Calculated properties

Task: estimate the DD-PBE0 on r2SCAN+rVV10 geometries result for perovskite SrTiO3 with 1 Hf for Ti in 4 formula units ((110) film at +2% biaxial strain, space group P1) (remark: not checked against measurements; for one orientation of the dopants).
Answer: calculated electronic band gap 4.05 eV

Task: estimate the rev-vdW-DF2 with spin-orbit coupling result for an AbA BaB AbA stacked MoS2/MoS2/WS2 heterostructure with WS2 on top (sites lettered from the bottom, anions in capitals, strained to a common lattice) (remark: not checked against measurements).
Answer: calculated electronic band gap 1.06 eV

Task: estimate the r2SCAN+rVV10 result for the 180° domain wall on (010) in polar orthorhombic (Pca21) Hf0.5Zr0.5O2 (with the tetragonal pattern kept and the polar layers in register, cations ordered in planes that alternate along c, at +2% biaxial strain across the polar axis) (remark: not checked against measurements).
Answer: calculated electronic band gap (of a single domain, on the supercell's k-mesh) 4.49 eV, calculated electronic band gap (with the walls, on the supercell's k-mesh) 4.47 eV, ΔE_v (relative to single domain) 0.03 eV and conduction band offset relative to a single domain 0.02 eV

Q: What does DFT (PBEsol) give for anatase TiO2 with 1 N for O and 1 F for O in 8 formula units (lowest arrangement found, stress-free, space group Cmm2) (remark: not checked against measurements)?
A: The calculated electronic band gap is 1.51 eV.

Q: What does HSE06 on r2SCAN+rVV10 geometries give for polar orthorhombic (Pca21) HfO2 with Ti on 6.25% of the cation sites (stress-free, one quasi-random Hf30Ti2O64 cell) (remark: not checked against measurements)?
A: The calculated electronic band gap (counting any defect levels) is 4.68 eV.

Task: estimate the HSE06 on r2SCAN+rVV10 geometries result for antipolar orthorhombic (Pbca) ZrO2 with Al on 12.5% of the cation sites and compensating vacancies on 3.12% of the O sites (stress-free, one quasi-random Zr28Al4O62 cell) (remark: not checked against measurements).
Answer: calculated electronic band gap (counting any defect levels) 5.11 eV

Task: estimate the DD-PBE0 on r2SCAN+rVV10 geometries result for rutile TiO2 with 2 Ti replaced by Sc and 1 oxygen vacancy in a supercell of 12 formula units (lowest arrangement found, stress-free, space group Pm) (remark: not checked against measurements; the rutile cell can't hold a distortion that may lower it).
Answer: calculated electronic band gap 3.32 eV

Q: What does HSE06 on r2SCAN+rVV10 geometries give for Ti-site co-substituted α-PbO2-type TiO2 (1 Sc + 1 Sb, 8-f.u. cell) (lowest arrangement found, stress-free, space group C2) (remark: not checked against measurements; the α-PbO2-type cell's phonons weren't tested)?
A: The calculated electronic band gap is 3.96 eV.